Simulation summary

VRu3 (P63/mmc), shear strain of +3.6% between the [0001] and [11-20] directions | HSE06 hybrid DFT | N(E) within ~0.2 eV of E_F: 1.035 states/eV per atom
LaNi4Ag (F-43m), in the unit cell of LaPt4Ag | GGA-PBEsol | N(E) within ~0.2 eV of E_F: 1.264 states/eV per atom | degree of spin polarisation around E_F: -51.72 % | C11: 58.80 GPa | C12: 27.07 GPa | C44: -1.05 GPa | maximum spin magnetic moment on a single atom: 0.382 μB
Y3RhAgPdGa3 (P-6), ε_[11-20] = +1.5%, uniaxial | WC | N(E) within ~0.2 eV of E_F: 0.786 states/eV per atom
TaPt2Al5 (I4/mmm), in the unit cell of TaNi2Al5 | HSE06 hybrid DFT | N(E) within ~0.2 eV of E_F: 0.306 states/eV per atom
Sc2Ti3N4 (P-3m1), (0001) biaxial strain, ε = +2% | LDA (VWN) | N(E) within ~0.2 eV of E_F: 0.492 states/eV per atom
HfTe2 (P63mc) | vdW-DF3-opt2 | N(E) within ~0.2 eV of E_F: 0.294 states/eV per atom
Hf3SiO (Cmcm) | HISS | N(E) within ~0.2 eV of E_F: 0.178 states/eV per atom
Zn6NAsBi2 (Fm-3m) | r2SCAN meta-GGA | N(E) within ~0.2 eV of E_F: 0.340 states/eV per atom